Computed values

Au2CuSbSe4 (I-42m), at 2 GPa
functional: DFT (r2SCAN)
remark: without LO-TO splitting
highest zone-center phonon frequency: 199 cm-1

Ti<sub>3</sub>Sn<sub>2</sub>S<sub>5</sub>Se<sub>5</sub> (P3m1, #156), at 2 GPa
functional: DFT (LDA)
density of states within about 0.4 eV of the Fermi level: 0.290 states/eV per atom

Lu<sub>2</sub>AuO<sub>2</sub> (I4/mmm, #139)
functional: DFT (r2SCAN)
volume: 16.6 Å³/atom

In5Ga (C2/m)
functional: DFT (r2SCAN)
density of states within about 0.2 eV of the Fermi level: 0.388 states/eV per atom
Drude plasma energy (mean over directions): 9.737 eV
resistivity times mean free path, ρλ (mean over directions): 8.145 10⁻¹⁶ Ω m²

Hf<sub>2</sub>MoPt (P4/mmm, #123)
functional: DFT (r2SCAN)
lattice constant a: 3.338 Å
lattice constant c: 6.473 Å
density: 14.92 g/cm³
mean distance to the nearest neighbour: 2.852 Å

hexagonal Ni<sub>3</sub>Sn, +1.6% biaxial strain in the (0001) plane, other dimensions held
functional: hybrid DFT (HSE06)
remark: without LO-TO splitting
highest zone-center phonon frequency: 252 cm-1

BeCN2 (I-4m2), +4.5% biaxial strain in the (001) plane, other dimensions held
functional: DFT (PBEsol)
calculated smallest direct gap: 4.112 eV

Hg<sub>2</sub>SnGeP<sub>4</sub> (I-4, #82), on the lattice of Hg2SnGeAs4
functional: DFT (r2SCAN)
mean distance to the nearest neighbour: 2.516 Å
mean distance from the P site to its 4 nearest neighbours: 2.600 Å

Cd<sub>3</sub>ZnS<sub>4</sub> (P-43m, #215), at 3 GPa
functional: DFT (r2SCAN)
mean lattice thermal conductivity at 300 K: 7.574 W/(m K)
mean lattice thermal conductivity at 300 K with a single isotope of each element: 7.887 W/(m K)

Ti<sub>6</sub>WMoC<sub>4</sub> (R3m, #160)
functional: DFT (PBEsol)
density: 6.772 g/cm³
mean distance to the nearest neighbour: 2.072 Å
lattice constant a: 5.990 Å
lattice constant c: 14.56 Å
mean distance from the W site to its 3 nearest neighbours: 2.056 Å

MgCd<sub>4</sub>S<sub>5</sub> (R3m, #160), -2.4% biaxial strain in the (11-20) plane
functional: DFT (r2SCAN)
volume: 24.3 Å³/atom

SrP<sub>2</sub>O<sub>6</sub> (C2/m, #12)
functional: HSE06+BSE
binding energy of the lowest direct exciton: 1.036 eV
energy of the lowest bright exciton: 5.880 eV
refractive index at 589 nm with excitons: 1.819
experiment: SrP2O6 (amorphous): refractive index = 1.5591 (at 546.06 nm, melt-quenched glass)